{"formula": "monoclinic P21/c HfO2 (001) film sandwiched between short-circuited W(110) electrodes", "case": "8 cation planes thick, clamped to the polar phase's lattice, twofold axis a along the polar phase's long axis, bcc W strained to fit the film, abrupt single-domain model", "xc": "PBEsol on r2SCAN+rVV10 geometries", "remark": "not checked against measurements", "E(capacitor) − E(same capacitor, polar film) [meV per formula unit]": -12, "part of the energy relative to the polar capacitor that comes from the two interfaces and the field [J/m²]": 0.40}
{"formula": "shorted capacitor of monoclinic (P21/c) ZrO2 (001) between Ti-ended TiN(111) electrodes", "case": "8 cation planes thick, clamped to the polar phase's lattice, twofold axis a along the polar phase's long axis, rock-salt TiN strained to fit the film, abrupt single-domain model", "xc": "RPBE on r2SCAN+rVV10 geometries", "remark": "not checked against measurements", "E(capacitor) − E(same capacitor, polar film) [meV per formula unit]": -68, "part of the energy relative to the polar capacitor that comes from the two interfaces and the field [J/m²]": 0.03}
{"formula": "a shorted capacitor of monoclinic (P21/c) Hf0.5Zr0.5O2 (001) between W(110) electrodes", "case": "8 cation planes thick, ordered alloy, clamped to the polar phase's lattice, twofold axis a along the polar phase's long axis, bcc W strained to fit the film, abrupt single-domain model", "xc": "LDA on r2SCAN+rVV10 geometries", "remark": "not checked against measurements", "E(capacitor) − E(same capacitor, polar film) [meV per formula unit]": 2, "part of the energy relative to the polar capacitor that comes from the two interfaces and the field [J/m²]": 0.42}
{"formula": "Hf0.5Zr0.5O2(100) thin-film capacitor (tetragonal P42/nmc polymorph) with Ti-terminated TiN(111) electrodes at zero bias (short circuit)", "case": "8 cation planes thick, ordered alloy, clamped to the polar phase's lattice, pseudocubic indices, fourfold axis in the plane along the polar phase's long axis, rock-salt TiN strained to fit the film, abrupt single-domain model", "xc": "spin-polarized r2SCAN+rVV10 on geometries relaxed without spin", "remark": "not checked against measurements; the reference film became distorted at an interface", "E(capacitor) − E(same capacitor, polar film) [meV per formula unit]": 29}
{"formula": "a shorted capacitor of tetragonal (P42/nmc) HfO2 (100) between Si-ended CoSi2(001) electrodes", "case": "8 cation planes thick, clamped to the polar phase's lattice, pseudocubic indices, fourfold axis in the plane along the polar phase's long axis, fluorite-type CoSi2 strained to fit the film, abrupt single-domain model", "xc": "r2SCAN+rVV10", "remark": "not checked against measurements; the electrode is strained by up to 5.6%; the film's middle turned polar", "E(capacitor) − E(same capacitor, polar film) [meV per formula unit]": -4}
{"formula": "Hf0.5Zr0.5O2(100) thin-film capacitor (tetragonal P42/nmc polymorph) with Si-terminated CoSi2(001) electrodes at zero bias (short circuit)", "case": "8 cation planes thick, ordered alloy, clamped to the polar phase's lattice, pseudocubic indices, fourfold axis in the plane along the polar phase's long axis, fluorite-type CoSi2 strained to fit the film, abrupt single-domain model", "xc": "PBEsol on r2SCAN+rVV10 geometries", "remark": "not checked against measurements; the electrode is strained by up to 5.1%; the film didn't stay uniform, so its phase and any polarization are only the starting ones", "E(capacitor) − E(same capacitor, polar film) [meV per formula unit]": 40}